Simulation summary

r²SCAN gives InMgSc6(100) (P4/mmm, No. 123) (terminated by 4 Sc, with Sc2MgIn beneath and, on the other side, Sc2MgIn-terminated, with 4 Sc beneath) a mean surface energy γ of 1.15 J m⁻² and an average of the principal surface stresses (mean of both faces, tension positive) of 1.0 N/m.

DD-RSH-CAM predicts that substitutional Mg on the Na site in AgNa3O2 (Ibam, No. 72) (at (0, 0, 0.25), Wyckoff 4a) has a (+1/0) donor level above the valence band of 3.38 eV and a (+1/0) donor level below the conduction band of 0.20 eV.

r2SCAN with HSE06 band edges predicts that substitutional O on the Sb site in half-Heusler PdYSb has a (0/−1) acceptor level above the valence band of 0.22 eV and a (0/−1) acceptor level below the conduction band of 0.22 eV.

HSE gives He migration by the interstitial mechanism in SiC (P63mc) (4H, charge 0) a migration energy in the (0 0 1) plane of 2.14 eV.

r²SCAN gives Mg4CN4(102) (Pnma, No. 62) (terminated by N (out of MgCN5), with C (out of MgC), Mg (out of MgC), Mg, MgN, MgCN4 (out of MgCN5) and 2 N beneath, from the bulk band edges) an electron affinity of 1.91 eV.

r²SCAN predicts that AlCa3N3(010) (P21/c, No. 14) (terminated by 2 Ca, with Ca beneath, from the bulk band edges) has an E_vac − E_VBM of 3.13 eV.

HSE gives an O vacancy in sapphire (aluminum oxide) (remark: shallow levels aren't counted) a q_max (most positive stable charge) of 2 e and a most negative thermodynamically stable charge state of -2 e.

HSE predicts that a substitutional Au atom in diamond (carbon) has a ZPL for capture of a valence-band hole (initial charge state -1) of 3.18 eV, a Franck–Condon shift for hole capture at charge -1 of 0.15 eV, an average phonon energy ⟨ħω⟩ for hole trapping at a defect of charge -1 of 95 meV, a lower bound on the electron–phonon coupling strength (Huang–Rhys S) for hole capture at defect charge -1 of 1.6, a classical barrier for nonradiative hole capture in charge state -1 of 14.97 eV and a luminescence band maximum for radiative capture of a hole by the defect with charge -1 of 3.03 eV.

r2SCAN+U gives Fe2Na4O5(001) (P21/c, No. 14) (terminated by 2 Na, with 2 O beneath) a local moment on the iron atoms nearest the surface of 3.63 Bohr magnetons.

r2SCAN+rVV10 with HSE06 band edges predicts that Ag vacancy in Ag2CdGeTe3Se (Cm) (in the growth that favours it most) has a defect formation energy E^f for a mid-gap Fermi level of 0.14 eV.

r2SCAN with HSE06 band edges gives substitutional F on the Se site in BaB2Se6 (Cmce, No. 64) (Wyckoff site 16g, x = 0.21, y = 0.19, z = 0.59) a zero-phonon transition energy for electron capture by the q = 0 defect of 1.87 eV, a reorganisation energy λ for electron capture by a centre of charge 0 of 0.81 eV, an average phonon energy ⟨ħω⟩ for electron trapping at a defect of charge 0 of 31 meV, a classical electron capture barrier for charge state 0 of 0.34 eV, an Eem (radiative e⁻ capture, initial charge 0) of 1.05 eV and a PL FWHM (300 K, electron capture, initial charge 0) of 0.51 eV.

r²SCAN gives a dilute Au solute in Ru2BaGe2 (Fddd, No. 70) (remark: it replaces Ru; with a chemical potential of -0.4 eV for the replaced atom) a heat of solution ΔH_sol from the pure element of 0.00 eV.

r2SCAN+rVV10 gives SnGe2I6 (C2/m) a volume of 37.5 Å^3/atom.

HSE gives the (100) surface of CsLa2CuSe4 (Cmcm) (ending in CsLa2CuSe4 over CsLa2CuSe4, from the bulk band edges) an E_vac − E_VBM of 4.73 eV.

r2SCAN+rVV10 with HSE06 band edges gives an As vacancy in Ba3As14 (P21/c, No. 14) (crystallographic site 4e at (0.34, 0.72, 0.72), synthesis conditions most favoring the defect) (remark: further charges may be stable) a defect formation energy E^f for a mid-gap Fermi level of 1.30 eV.

r2SCAN with HSE06 band edges predicts that substitutional Sn on the C site in Si2CN4 (Aea2, No. 41) (remark: further charges may be stable) has a PL FWHM (300 K, electron capture, initial charge 0) of 0.77 eV.